First-principles data

When Cl on O's site next to Y on Al's site in α-Al2O3 in R-3c (charge +1, atom: Cl with 3 Al at 2.14 to 2.24 Å, 1 Y at 2.54 Å and 6 O at 2.69 to 2.76 Å, part of the defect) is calculated with r2SCAN, the ground-state Bader charge of Cl is -0.86 e.

We ran HISS on interstitial N near the interface of amorphous Al2O3 on amorphous InGa3Zn2O8 (0.7 Å into the amorphous InGa3Zn2O8 from interface 2, bonded to 1 In + 2 O at charge +3, bonded to 1 Ga + 1 O + 2 Zn at charge -1) (remark: one site in one model; shallow levels aren't counted; includes a wider rearrangement of the stack; a more oxidized form may be more stable) and found that its thermodynamically stable charge state with EF at the valence band maximum of amorphous InGa3Zn2O8 is 3 e and its q(EF = E_CBM), a-InGa3Zn2O8 is 0.00 e.